monoclinic Pd₂Pt₄SiY₂ [C2/m, no. 12] by SOGGA11 (remark: doubtful: it includes the strain energy of another functional's geometry) → Y₂Pt₆Si–Y₂Pd₆Si mixing energy (R-3m endmembers as reference) -15.91 meV atom⁻¹